C interstitial (C_i) near the interface, nitrided SiO<sub>2</sub> on 4H-SiC polar faces, 5.6 Å into the amorphous SiO2 from interface 2, the C face, (000-1), of 4H-SiC against nitrided SiO2, bonded to 2 O + 1 Si at charge +2, bonded to 1 O + 2 Si at charge -2 by HSE06 (remark: one site in one model; includes a wider rearrangement of the stack; not converged with the cell's size; this method missed its lab check) → transition level above valence band of 4H-SiC (+2/0) 1.00 eV, transition level below conduction band of 4H-SiC (+2/0) 2.13 eV, transition level above valence band of amorphous SiO2 (+2/0) 3.32 eV, transition level below conduction band of amorphous SiO2 (+2/0) 4.15 eV